Meep, on r²SCAN with the gap of HSE06 predicts that Sc₅Zr₄TiCo₅Ni₅As₁₀ (R3m) has a pass-axis transmittance of the wire grid at 365 nm of 58 %.
Meep, on r²SCAN+rVV10 predicts that Ga₈Bi₃Sb₅ (P1) has a pass-axis transmittance of the wire grid at 365 nm of 58 %.
an index that was given by hand gives Ga₄BiSb₃ (I4̄2m) (gap: HSE06, wavelength: 365, period: 100, width: 30, height: 150) (remark: with an index that was given by hand) a pass-axis transmittance of the wire grid at 365 nm of 58 %, a thin-film refractive index (n) at λ = 365 nm of 4.01 and a k (film, λ = 365 nm) of 2.48.
Meep, on r²SCAN predicts that W₃MoAl₄B₄ (Pmm2) has a pass-axis transmittance of the wire grid at 365 nm of 58 %.
Meep, on r²SCAN with the gap of HSE06 predicts that Hf3TiNi4Ge4 (P-43m) has a pass-axis transmittance of the wire grid at 365 nm of 58 %.
Meep, on r²SCAN with the gap of HSE06 predicts that SrCaMg₄BiSb₃ (P3m1) has a pass-axis transmittance of the wire grid at 365 nm of 58 %.